reaction Si$_{2}$H$_{6}$(a) + F(a) → SiH$_{3}$SiH$_{2}$(a) + HF(a) on Si-terminated (112) tetragonal MoSi$_{2}$ precovered to 14.5 F per nm², 1.24 nm² cell; rev-vdW-DF2 (remark: this method missed its lab check on clean surfaces' barriers; the surface itself rearranges; an adsorbed state may be short-lived; the layer rearranges into a higher form than its reference, and a lower one may exist; the layer has a lower arrangement that the search missed; the barrier may be too high, as the path starts above the reactants' lowest state; may include a further rebuilding of the surface); reverse activation energy relative to the separately adsorbed products: 1.52 eV
H/4H-SiC(0001) (1 ML, Si on-top sites), band of the antisymmetric Si-C stretch of CH3 bonded to Si (mixed with the rock of CH3 bonded to Si; 2 modes per cell) at the reacting site after the step Si-H* + SiMe3(NMe2) → Si-SiMe3* + HNMe2, 1.0 nm² cell; r²SCAN+rVV10 (remark: the product may have lower forms); participation of the named motion in the band: 74 %
amorphous Ga-Zn oxide (Ga:Zn = 2:1), O atom (bonded to 3 Ga; 2.60 Å from the defect) at interstitial H (charge -1; as H on metal; nearest metals Ga at 1.6 Å, Ga at 2.5 Å, Zn at 2.6 Å, Ga at 2.9 Å and Ga at 3.1 Å); r2SCAN meta-GGA (remark: not checked against measurements; a learned potential made the glass; usually not the lowest form at this charge; without the cell's charged background, about 0.2 eV higher per unit of positive charge; with the core hole its sign may differ); O 1s binding energy shift in the initial-state approximation, relative to the O mean in the pristine film: -0.38 eV; O 1s BE shift (initial state only, same atom, defective minus pristine): -0.76 eV
amorphous In-Ga-Zn oxide (In:Ga:Zn = 2:1:3), O atom (bonded to 2 In, 1 Ga and 2 Zn; 3.19 Å from the defect) at an O vacancy with one H 2.6 Å away (charge -1; as H on metal; the missing O was bonded to 3 In and 1 Zn; the metals nearest to the vacant site are In at 1.8 Å, Zn at 2.3 Å, In at 2.3 Å, In at 2.6 Å and Zn at 2.8 Å); HSE06 on r²SCAN geometries (remark: such values missed their lab check; a learned potential made the glass; it may ionize in a larger cell; metals trap two of the electrons, and in HSE06 such forms are almost never as stable as charge +1); ¹⁷O quadrupole coupling C_Q (eQV_zz/h): 1.38 MHz
w-aluminium nitride, Ag substituting for Al, charge 0, spin 1, about C1 symmetry, nucleus: N with 3 Al at 1.87 to 1.89 Å and 1 Ag at 2.17 Å, with the most spin; HSE06 hybrid DFT; ¹⁴N HFC principal value A$_{ii}$ (lowest in magnitude): -0.71 MHz; intermediate-magnitude principal value of the ¹⁴N hyperfine tensor: -1.75 MHz; ¹⁴N hyperfine A-tensor eigenvalue with the largest absolute value: 32.8 MHz; core-polarization contribution to the ¹⁴N isotropic hyperfine coupling constant: -11.7 MHz
amorphous mixed oxide of indium, gallium and zinc in the atomic proportions 2:1:2, O atom (bonded to 2 In, 1 Ga and 1 Zn; 3.84 Å from the defect) at an O vacancy holding one H (charge +1; as H on metal; the missing O was bonded to 2 In and 1 Zn; nearest metals In at 2.1 Å, Zn at 2.5 Å, Zn at 2.6 Å, In at 2.7 Å and Zn at 3.2 Å); LAK on r²SCAN geometries (remark: such values missed their lab check; a learned potential made the glass); ¹⁷O quadrupole coupling C_Q (eQV_zz/h): -1.46 MHz
the reaction CH3CH2CHC* → CH3CHCHC* + H* on Al-terminated Ni2Al3(10-11); rev-vdW-DF2; d$_{TS}$(C-H), breaking bond: 1.54 Å; magnitude of the TS imaginary frequency with the slab atoms held fixed: 1030 cm-1; q$_{ads}$(TS), net Bader charge: -2.79 e; zero-point energy contribution to the forward activation barrier: -0.17 eV
bare TiN(100), ordered monolayer of the amine C10H6F17N (R-NH2 → RNH2*, R = 1H,1H,2H,2H-perfluorodecyl), 3.2 molecules per nm², 2 per cell; rev-vdW-DF2 (remark: this kind of calculation missed its lab check; such tilts were far too large); average chain tilt angle with respect to the surface normal: 31.5 degrees
F on O's site in amorphous Ga-Zn oxide (Ga:Zn = 1:5), at an O site originally bonded to Ga at 1.82 Å, Ga at 1.84 Å, Zn at 1.98 Å; r2SCAN meta-GGA (remark: a learned potential made the glass; not checked against measurements; one site in one model); Fermi level, counted upwards from the conduction band minimum, at which the ion takes two electrons and parts into a neutral O vacancy and a distant ion (charge +1): 0.60 eV
titanium disilicide (TiSi$_{2}$) (Cmcm), Cr diffusing by the vacancy mechanism, on Ti's site, paired with a vacancy of Ti, axes a < c < b; PBEsol on r²SCAN geometries; μ(Cr) at the transition state: 0.67 μB
zinc-blende InP (F-43m), Fe on In's site, charge -1, spin 2, about D2d symmetry, nucleus: Fe with 4 P at 2.43 Å, part of the defect and with the most spin; r²SCAN on HSE06 geometries; spin density integrated over the atom's Voronoi cell: 3.509 electrons
bare Si(100) slab with p(2×2) dimer buckling, Hf atom (bonded to 4 N, and to 2 Si of the surface) of intact adsorbed Hf(NEtMe)4, coverage 0.42 per nm²; r²SCAN on r²SCAN+rVV10 geometries (remark: less sure, as electrons probably drifted into a level that the hole pulls down); net Bader charge of the core-ionized hafnium atom, core-hole charge included: 2.08 e; Bader electron gain ΔN of the adsorbate in response to core ionization (overestimates the transferred charge): 0.59